Computed values

[a fit to the RPA's screening (on r²SCAN's bands)] orthorhombic cesium lead tribromide: reciprocal screening length = 1.10 Å⁻¹